At the optB88-vdW//r2SCAN+rVV10 level, the reaction O-H* + MoCp2H2 → O-MoH2(C5H5)* + CpH (MoCp2H2 = bis(cyclopentadienyl)dihydridomolybdenum) on methylated amorphous SiO2 (a model of SiOCH), with 2.8 Si-CH3 and 1.4 OH per nm² (1.45 nm² cell) (remark: r2SCAN+rVV10 missed its lab check on barriers; one patch of a glass that a learned potential made; the slab may have a lower form) shows a surface reaction barrier starting from the adsorbed state of 1.66 eV and a saddle-point energy relative to the isolated reactants of 0.61 eV. According to DFT (r2SCAN), interstitial N in Nb [Im-3m] (under 1 bar each of NH3 and H2, if no compound forms) (remark: this method missed its lab check on heats of solution; beyond the dilute limit, so only a formal value) has a log10 of the nitrogen solubility (atoms per host atom) at 100 °C of 31.3, a log10 of the nitrogen solubility (atoms per host atom) at 400 °C of 18.1 and a log10 of the nitrogen solubility (atoms per host atom) at 800 °C of 12.2. According to RPBE//rev-vdW-DF2, the Ni2 Si1 (100) surface [Pnma, #62] (outer planes as cut: Si/Ni/Ni/Ni at depths of 0.0/0.2/0.9/1.3 Å, axes: 5.0 × 3.7 × 7.0 Å) (remark: not checked against measurements) has a work function of 4.56 eV. As measured, Ni2 Si1 (Pnma) has a work function of 4.9 eV. At the DFT (PBEsol) level, Si randomly substituted for Ni in Ni3 Si1 [Pm-3m, #221] (5.8 per 100 lattice sites, or 8% of the Ni sites) shows a ρ of 7.79 g/cm^3 and a volume change relative to the perfect crystal with the same number of lattice sites (uncertainty at least 0.5 percentage points) of 1.5 %. At the r2SCAN-D4/SMD//B3LYP-D4 with no outer waters and a literature proton hydration energy level, the one-electron reduction of [Mo(OH)3(H2O)3]⁺ to [Mo(OH)3(H2O)3] in aqueous solution (remark: the same calculation in ωB97M-V/SMD missed its lab check; the method's mean absolute error on like measurements is 0.26 V) shows a standard potential E° vs. SHE of -0.96 V. At the transition-state theory on r2SCAN+rVV10 (no better than guessing on published processes) level, the initial uptake of bis(cyclopentadienyl)dihydridomolybdenum after the inhibitor acetylacetone (enol) (100 Pa; a layer with a one-molecule gap in each cell wherever it stays) on clean Mo(110) vs. a-Si3N4 bearing 4.3 NH2/nm² and 4.3 NH/nm² (precursor at 10 Pa) (remark: this method missed its lab check on sticking probabilities; first steps on ideal surfaces, not a film's selectivity; one patch of a glass that a learned potential made; the slab has a lower form; this approach missed its lab check on selectivity; uptake on Mo(110) may be too high) shows a log10 of the ratio of the uptake rate on Mo(110) to that on Si3N4 at 150 °C of 6.3, a log10 of the ratio of the uptake rate on Mo(110) to that on Si3N4 at 250 °C of 5.2 and a log10 of the ratio of the uptake rate on Mo(110) to that on Si3N4 at 350 °C of 4.4. According to r2SCAN+rVV10, the band of the Si-H stretch of SiH bonded to three Ge (one mode per cell) at the reacting site before the step Si-H* + HfCl4 → Si-HfCl3* + HCl on H-terminated Si0.5Ge0.5(100)-(2×1) (one H per dimer atom) (1.2 nm² cell) (remark: one random arrangement of the alloy) has an average length of the stretching bonds of 1.492 angstrom and a Cartesian force constant of the bonded pair projected onto the bond axis of 16.3 eV/Å². According to hybrid DFT (HSE06), (Mg, Si)-codoped w-Al0.75Sc0.25N with Mg on 8.33% and Si on 8.33% of cation sites (stress-free, one quasi-random Al28Sc12Si4Mg4N48 cell) (remark: not checked against measurements) has a lattice parameter a of 3.231 angstrom and a c-axis lattice constant of 4.986 angstrom. At the optB88-vdW//rev-vdW-DF2 level, NH* → H* + N* on Ir(211) (remark: not checked against measurements) shows a reaction energy E_rxn, non-interacting separate adsorbates of -0.11 eV. At the PBEsol on r2SCAN+rVV10 geometries level, a vacancy of O at the head-to-tail 90° domain wall on (101) in tetragonal PbTiO3 (charge +2, defect at (0.5, 0, 0.5) of the non-polar parent's cell, one defect per 89 Å² of wall) (remark: not checked against measurements; a lower bound) shows a ΔE‡ for motion of the undefected domain wall, same area of wall of 0.047 eV. According to harmonic transition-state theory on r2SCAN+rVV10//rev-vdW-DF2, the reaction ScCpCl* → Sc(Cp)* + Cl* on Sc/Si-terminated ScSi(010) (axes c < a < b) (remark: the same calculation in rev-vdW-DF2 missed its lab check on barriers; the program warned about an electronic state) has a 200 °C forward rate constant, log10(k/s⁻¹) of 3.8, a 300 °C forward rate constant, log10(k/s⁻¹) of 5.4, a 400 °C forward rate constant, log10(k/s⁻¹) of 6.6 and a log10 of the backward rate constant in site⁻¹ s⁻¹ at 300 °C and unit coverages of 12.0. At the LAK level, A15 Mo3Si [Pm-3n, #223] (r2SCAN structure) shows a Fermi velocity averaged over the Fermi surface of 6.78 ×10⁵ m/s. At the non-spin-polarized r2SCAN+rVV10//rev-vdW-DF2 in VASP level, the elementary step BHOC(CH3)(CHC(CH3)(O))* → BOC(CH3)(CHC(CH3)(O))* + H* over the Rh(111) slab (remark: the same calculation in rev-vdW-DF2 missed its lab check; these minima needn't be the lowest) shows an activation barrier of the forward step, referenced to the local minimum just before the saddle point of 0.009 eV and a reverse activation energy relative to the adjacent product-side local minimum of 0.007 eV. At the detailed balance with unit sticking on r2SCAN+rVV10//rev-vdW-DF2 level, MoO2Br on Mo(111) (remark: the same calculation in rev-vdW-DF2 missed its lab check on binding energies) shows a log10 k_des(200 °C) in s⁻¹ of -60.2, a log10 k_des(300 °C) in s⁻¹ of -46.4 and a log10 k_des(400 °C) in s⁻¹ of -36.7. At the scalar-relativistic r2SCAN level, a pair of neutral H and F atoms in vacuum (lowest electronic state found) shows a highest occupied molecular orbital (HOMO) energy at r = 0.6 Å of -10.97 eV, a highest occupied molecular orbital (HOMO) energy at r = 0.7 Å of -10.69 eV and a highest occupied molecular orbital (HOMO) energy at r = 0.8 Å of -10.41 eV. According to DFT (r2SCAN), an O atom (bonded to 2 In and 1 Ga; 3.85 Å from the defect) at interstitial H (charge -1; as H on metal; nearest metals In at 1.8 Å, Ga at 2.0 Å, Ga at 2.6 Å, Zn at 2.8 Å and In at 3.4 Å) in a-InGaZnO (In:Ga:Zn = 5:1:3) (remark: not checked against measurements; a learned potential made the glass; usually not the lowest form at this charge; without the cell's charged background, about 0.2 eV higher per unit of positive charge; with the core hole its sign may differ) has an O 1s BE shift (initial state only) vs. mean O BE of the defect-free film of -0.72 eV and an initial-state chemical shift of the O 1s XPS binding energy from the same atom's defect-free value of -0.36 eV.